Calculated properties

Task: estimate the r2SCAN+rVV10 result for silicon ditelluride (SiTe$_2$) (space group P2$_1$/c).
Answer: density 4.66 g/cm³, energy above competing phases 7 meV/atom and cohesive energy 3.35 eV/atom
When SiTe2 (phase not stated) is measured, the density is 4.39 g/cm³.

Q: What does r2SCAN give for Ba$_2$MnO$_4$ (space group Pnma)?
A: The shear modulus is 25 GPa and the Young's modulus is 68 GPa.

Task: estimate the r2SCAN+rVV10 result for Sn$_3$Se$_4$ (space group Pbam).
Answer: volume 28.6 Å³ per atom

Task: estimate the r2SCAN result for LaCo$_2$Ga (space group Pmma) (remark: the magnetic order is undecided).
Answer: net magnetic moment 0.00 μB per atom

Task: estimate the r2SCAN result for CuRuO$_4$ (space group Pnc2).
Answer: volume 10.0 Å³ per atom

Task: estimate the the RPA on the spins' coupling (on r2SCAN+U's orbitals) result for BaSm$_2$NiO$_5$ (space group Immm).
Answer: lead of parallel spins by the RPA -54 meV per magnetic atom and coupling across one anion by the RPA -26.9 meV

Task: estimate the DD-RSH-CAM with spin-orbit coupling result for Sr$_2$BN$_2$Cl (space group Pnma).
Answer: theoretical excess of the least direct gap over the band gap by DD-RSH-CAM 0.18 eV

Q: What does r2SCAN+rVV10 give for the (31$\bar{2}$) face of (HI)(I$_2$) (space group P2$_1$/c)?
A: The surface energy is 0.17 J/m².

Task: estimate the rev-vdW-DF2 result for telluronevskite (Bi$_3$TeSe$_2$).
Answer: net magnetic moment 0.00 μB per atom

Q: What does r2SCAN give for LiNi$_2$Ir (space group Cmmm)?
A: The formation energy is -0.11 eV per atom.

Q: What does HSE06 give for GeSeS (space group P2$_1$/c)?
A: The theoretical band gap is 2.85 eV.

Q: What does HSE06 give for Rb2NaScF6 (space group Fm-3m)?
A: The theoretical band gap is 9.39 eV.